Computed values

According to r²SCAN+U, NaZr2TiF11 (C2/m, monoclinic) has an EFG V_zz (Na) of 1.69 ×10²¹ V/m², a η_Q(Na) of 0.30, a modulus of the sodium nuclear quadrupole coupling e²Qq/h of 4.26 MHz, a maximum sodium nuclear quadrupole resonance (NQR) frequency of 2.16 MHz, an EFG V_zz (Zr) of 7.22 ×10²¹ V/m² and a η_Q(Zr) of 0.55. According to DFT-r2SCAN, Mg2In7 (P-31m, trigonal) has a bare conduction-electron plasma energy E_p of 7.75 eV, a smallest principal Drude plasma energy ħω_p of 7.16 eV, a lowest volume plasmon energy E_p of 11.14 eV, a quasi-static Q_LSPR (−ε_1/ε_2) at 633 nm of 2.0, a solar absorptance α_s (opaque) of 12 % and a visible light transmittance of a 10 nm film of 13 %.